{"formula": "α-cristobalite SiO2(101) with 4.9 single silanols per nm²", "case": "O atom (in Cl3GaHHfO2; bonded to H and Ga; accepting an H bond from O) of the adsorbed product of the step Ga-O-H* + HfCl4 → Ga-O-HfCl3* + HCl (earlier: GaMe3 binds at O-H and loses Me as CH4, then H2O replaces the grafted group's Me with OH, releasing CH4 (twice)), coverage 0.61 per nm²", "xc": "HSE06 ΔSCF on r2SCAN+rVV10 geometries", "remark": "its lab check passed, but had no case like this; the product may have lower forms", "O 1s XPS peak position on a binding-energy scale zeroed at the adsorbate-free surface's vacuum level and calibrated with one measured line [eV]": 537.84, "XPS chemical shift of O 1s from the substrate component [eV]": -0.11}